## bare Ni(111), etch step CHF3(g) → CHF2 (on 1 Ni) + F (on 3 Ni) (CHF3 breaking its C-F bond), 0.83 nm² cell
r2SCAN+rVV10 results
fluorine-carbon distance in the transition-state geometry, for the bond that breaks: 2.04 Å
lower-bound estimate of the imaginary harmonic frequency at the transition state: 379 cm⁻¹

## amorphous In-Ga-Zn oxide (In:Ga:Zn = 2:3:1), O atom (bonded to 2 Ga; 3.08 Å from the defect) at an O vacancy (charge +2; the missing O was bonded to 2 In, 1 Ga and 1 Zn; nearest metals In at 2.3 Å, Zn at 2.3 Å, In at 2.9 Å, Ga at 2.9 Å and Ga at 3.4 Å)
HSE06 on r2SCAN geometries results
remark: such values missed their lab check; a learned potential made the glass
nuclear quadrupole coupling constant C_Q of ¹⁷O: -6.50 MHz

## cubic Y2O3 (space group Ia-3), vacancy of O next to interstitial H, charge +1
r2SCAN results
remark: the H fills the vacancy
mean QTAIM charge q(O) of 3 atoms 3.5 Å from the centre of the defect: -1.47 e
mean QTAIM charge q(O) of 2 atoms 3.7 Å from the centre of the defect: -1.46 e
q_Bader(O) for one atom 4.6 Å from the defect center: -1.45 e

## amorphous InGaZnO4 (cooled at 3 K/ps), In atom (bonded to 5 O; 3.59 Å from the defect) at an O vacancy holding one H (charge -1; as H on metal; the missing O was bonded to 2 In and 1 Zn; nearest metals In at 1.8 Å, In at 1.9 Å, Zn at 2.2 Å, Ga at 3.3 Å and Zn at 3.5 Å)
r2SCAN results
remark: not checked against measurements; a learned potential made the glass; it may ionize in a larger cell; metals trap two of the electrons, and in HSE06 such forms are almost never as stable as charge +1; without the cell's charged background, about 0.2 eV higher per unit of positive charge; with the core hole its sign may differ
initial-state indium 1s core-electron binding energy minus its mean value in the film without defects: -0.47 eV
initial-state indium 1s core-electron binding energy minus that of the same atom without the defect: -0.23 eV

## hafnium oxide (space group No. 29), W substituting for Hf, charge -3, spin 1/2, about C1 symmetry, nucleus: Hf with 7 O at 2.03 to 2.28 Å, 3.04 Å from the atom with the most spin
r2SCAN on HSE06 geometries results
remark: hardly checked against measurements for such a metal; the electron may be partly the host's own; the isotropic part lacks core polarization
¹⁷⁷Hf isotropic hyperfine parameter a_iso: -11.2 MHz
¹⁷⁷Hf anisotropic hyperfine parameter b (A∥ = a + 2b): 0.87 MHz

## Ge(001)-(2×1):Cl, reaction AsH3(g) + Cl* → AsH2* + HCl(g) (exchange with a surface group; the two bonds swap partners) at a surface Ge atom, periodic surface cell, 2.56 nm²
RPBE//r2SCAN+rVV10 results
remark: not checked against measurements; a higher saddle may lie on the way; the saddle covers only a later part of the step
activation barrier relative to the adsorbed state: 1.29 eV
ΔE‡ measured from the infinitely separated reactants: 1.40 eV
overall energy barrier including desorption (largest rise from any state to a later one): 1.40 eV

## 3C-silicon carbide, Mn substituting for Si, μ_tot(q = -1) = 4 μB, μ_tot(q = -2) = 5 μB
DD-r2SCAN results
(2-/-) defect level above the top of the valence band: 2.28 eV
(2-/-) defect level below the bottom of the conduction band: 0.32 eV

## α-cristobalite SiO2(101) with 4.9 single silanols per nm², reaction O-SiHCl2* + O → O-SiCl2* + OH (hydrogen abstraction by a radical; following O-H* + SiHCl3 → O-SiHCl2* + HCl; the grafted Si is bonded to one O of the surface), 1.63 nm² cell
HSE06-D3(BJ)//r2SCAN+rVV10 results
calculated thin-slab band gap including surface states before the reaction: 7.79 eV
pre-reaction HOMO level of the slab relative to E_vac: -9.00 eV
vacuum-aligned lowest empty level of the slab before the surface reaction: -1.21 eV